We ran LDA on polar orthorhombic (Pca21) HfO2 with Ba on 3.12% of the cation sites and Ta on 6.25% of the cation sites (stress-free, one quasi-random Hf29Ta2BaO64 cell, uniform polarization reversal with the polar and spacer layers swapping roles) (remark: not checked against measurements) and found that its switching barrier Eb is 111.6 meV per formula unit, its energy of the switched state referenced to the as-built state, dopants staying on the same sites is 0.3 meV per formula unit and its half of the polarisation reversal 2P_s along the c-axis is 56.6 μC/cm2.
We ran LDA on Zn and Ti co-doped wurtzite GaN (16.7% and 16.7% of cation sites, respectively) ((0001) film at 0% biaxial strain, one quasi-random Ga32Zn8Ti8N48 cell, uniform polarization reversal through the layered hexagonal structure) (remark: not checked against measurements) and found that its switching barrier Eb is 402.5 meV per formula unit, its energy of the switched state referenced to the as-built state, dopants staying on the same sites is -0.7 meV per formula unit and its half of the polarisation reversal 2P_s along the c-axis is 132.6 μC/cm2.
When wurtzite AlN doped with Hf (6.25% of cation sites), charge-compensated by cation vacancies (2.08% of cation sites) ((0001) film at +2% biaxial strain, one quasi-random Al44Hf3N48 cell, uniform polarization reversal through the layered hexagonal structure) is calculated with PBEsol (remark: not checked against measurements), the switching barrier Eb is 190.8 meV per formula unit, the energy of the switched state referenced to the as-built state, dopants staying on the same sites is 1.5 meV per formula unit and the half of the polarisation reversal 2P_s along the c-axis is 116.7 μC/cm2.
We ran PBEsol on Sr and Si co-doped wurtzite GaN (25% and 25% of cation sites, respectively) (stress-free, one quasi-random Ga24Sr12Si12N48 cell, uniform polarization reversal through the layered hexagonal structure) (remark: not checked against measurements) and found that its switching barrier Eb is 328.3 meV per formula unit, its energy of the switched state referenced to the as-built state, dopants staying on the same sites is 14.6 meV per formula unit and its half of the polarisation reversal 2P_s along the c-axis is 119.2 μC/cm2.
We ran PBEsol on polar orthorhombic (Pca21) Hf0.5Zr0.5O2 with Be on 3.12% of the cation sites and compensating vacancies on 1.56% of the O sites ((111) film at -2% biaxial strain, one quasi-random Zr16Hf15BeO63 cell, lowest unconstrained path found for polarization reversal in 32 formula units) (remark: not checked against measurements) and found that its switching barrier Eb is 20.4 meV per formula unit.
We ran LDA on wurtzite-type Zn₀.₆₇Mg₀.₃₃O with calcium substituted on 16.7% of the cation sites (stress-free, one quasi-random Zn24Mg16Ca8O48 cell, uniform polarization reversal through the layered hexagonal structure) (remark: not checked against measurements; probably an upper bound) and found that its switching barrier Eb is 23.9 meV per formula unit.
We ran HSE06 on r2SCAN+rVV10 geometries on polar Pca2₁ Hf₀.₇₅Zr₀.₂₅O₂ containing Gd on 6.25% of cation sites together with compensating O-site vacancies on 1.56% of O sites (stress-free, one quasi-random Hf23Zr7Gd2O63 cell, uniform polarization reversal with the polar and spacer layers swapping roles) (remark: not checked against measurements) and found that its switching barrier Eb is 54.7 meV per formula unit.
When wurtzite GaN with Mg on 12.5% of the cation sites and Sn on 12.5% of the cation sites (stress-free, one quasi-random Ga36Mg6Sn6N48 cell, uniform polarization reversal through the layered hexagonal structure) is calculated with HSE06 on r2SCAN+rVV10 geometries (remark: not checked against measurements), the switching barrier Eb is 372.6 meV per formula unit.
When Ca and Si co-doped wurtzite AlN (16.7% and 16.7% of cation sites, respectively) ((0001) film at +2% biaxial strain, one quasi-random Al32Ca8Si8N48 cell, uniform polarization reversal through the layered hexagonal structure) is calculated with HSE06 on r2SCAN+rVV10 geometries (remark: not checked against measurements), the switching barrier Eb is 368.8 meV per formula unit.
When polar Pca2₁ HfO₂ containing Sc on 6.25% of cation sites together with compensating O-site vacancies on 1.56% of O sites ((111) film at -3% biaxial strain, one quasi-random Hf30Sc2O63 cell, uniform polarization reversal through the tetragonal structure) is calculated with LDA (remark: not checked against measurements), the switching barrier Eb is 35.5 meV per formula unit, the energy of the switched state referenced to the as-built state, dopants staying on the same sites is 0.2 meV per formula unit and the half of the polarisation reversal 2P_s along the c-axis is 56.7 μC/cm2.
When polar Pca2₁ Hf₀.₅Zr₀.₅O₂ containing Sr on 3.12% of cation sites together with compensating O-site vacancies on 1.56% of O sites ((001) film at -2% biaxial strain, one quasi-random Zr16Hf15SrO63 cell, uniform polarization reversal with the polar and spacer layers swapping roles) is calculated with PBEsol (remark: not checked against measurements), the switching barrier Eb is 60.7 meV per formula unit, the energy of the switched state referenced to the as-built state, dopants staying on the same sites is 26.2 meV per formula unit and the half of the polarisation reversal 2P_s along the c-axis is 55.5 μC/cm2.
When wurtzite-type ZnO with cadmium substituted on 25% of the cation sites ((0001) film at +2% biaxial strain, one quasi-random Zn36Cd12O48 cell, uniform polarization reversal through the layered hexagonal structure) is calculated with r2SCAN (remark: not checked against measurements), the switching barrier Eb is 140.7 meV per formula unit, the energy of the switched state referenced to the as-built state, dopants staying on the same sites is 0.8 meV per formula unit and the half of the polarisation reversal 2P_s along the c-axis is 69.5 μC/cm2.
When wurtzite GaN with Mg on 18.8% of the cation sites and compensating vacancies on 6.25% of the N sites (stress-free, one quasi-random Ga39Mg9N45 cell, lowest unconstrained path found for polarization reversal in 48 formula units) is calculated with LDA (remark: not checked against measurements), the switching barrier Eb is 85.6 meV per formula unit.
We ran r2SCAN+rVV10 on polar Pca2₁ HfO₂ containing Sr on 6.25% of cation sites together with compensating O-site vacancies on 3.12% of O sites ((001) film at +2% biaxial strain, one quasi-random Hf30Sr2O62 cell, uniform polarization reversal with oxygen crossing the cation planes, through Pbcm) (remark: not checked against measurements) and found that its switching barrier Eb is 147.1 meV per formula unit, its energy of the switched state referenced to the as-built state, dopants staying on the same sites is 0.0 meV per formula unit and its half of the polarisation reversal 2P_s along the c-axis is 66.2 μC/cm2.
We ran LDA on Zn and Si co-doped wurtzite GaN (8.33% and 8.33% of cation sites, respectively) ((0001) film at +2% biaxial strain, one quasi-random Ga40Zn4Si4N48 cell, uniform polarization reversal through the layered hexagonal structure) (remark: not checked against measurements) and found that its switching barrier Eb is 451.1 meV per formula unit, its energy of the switched state referenced to the as-built state, dopants staying on the same sites is 0.5 meV per formula unit and its half of the polarisation reversal 2P_s along the c-axis is 130.3 μC/cm2.
When B4 Al₀.₇₅Sc₀.₂₅N with 4.17% As occupancy of the anion site (stress-free, one quasi-random Al36Sc12N46As2 cell, uniform polarization reversal through the layered hexagonal structure) is calculated with r2SCAN (remark: not checked against measurements), the switching barrier Eb is 215.6 meV per formula unit, the energy of the switched state referenced to the as-built state, dopants staying on the same sites is 41.5 meV per formula unit and the half of the polarisation reversal 2P_s along the c-axis is 111.8 μC/cm2.